DFT results

CAN-type SiO2 at 385 K and 4 bar, 10% CF4 in N2, emptied to 0.02 bar | VASP (rev-vdW-DF2) | adsorption working capacity 0.327 mmol/g